crystal; case; theory; remark; log₁₀ of the rate coefficient in cm³ molecule⁻¹ s⁻¹ at 100 °C in the high-pressure limit; log₁₀ of the rate coefficient in cm³ molecule⁻¹ s⁻¹ at 200 °C in the high-pressure limit; log₁₀ of the rate coefficient in cm³ molecule⁻¹ s⁻¹ at 300 °C in the high-pressure limit; log₁₀ of the rate coefficient in cm³ molecule⁻¹ s⁻¹ at 400 °C in the high-pressure limit
the gas-phase protolysis Ta(OH)2Br3 + H2O → Ta(OH)3Br2 + HBr; -; transition-state theory with Eckart tunneling on CCSD(T)//ωB97X-D3(BJ); "the same calculation in ωB97M-V missed its lab check on rates; a lower saddle may exist; its basis overbinds saddles with such heavy atoms, so the barrier is probably too low"; -14.0; -14.1; -14.1; -14.1
the gas-phase abstraction Pt(acac)2 + CH3 → Pt(CH3C(O)CHC(CH2)O)(acac) + CH4; acac: acetylacetonate; transition-state theory with Eckart tunneling on r2SCAN-D4//ωB97X-D3(BJ); not checked against measurements; -15.0; -14.6; -14.2; -14.0
the gas-phase oxidative addition PtCl2(CO) + HBr → PtHBrCl2(CO); -; transition-state theory with Eckart tunneling on PBE0-D3(BJ)//ωB97X-D3(BJ); "the same calculation in ωB97M-V missed its lab check on rates; overstated, as the saddle lies below the reactants; may be far slower at low pressure"; -11.9; -12.2; -12.3; -12.4
the gas-phase protolysis WO2Cl2 + (CH3)2NNH2 → WO2(CH3N(CH3)NH)Cl + HCl; -; transition-state theory with Eckart tunneling on r2SCAN-D4//ωB97X-D3(BJ); the same calculation in ωB97M-V missed its lab check on rates; -16.1; -16.0; -15.8; -15.7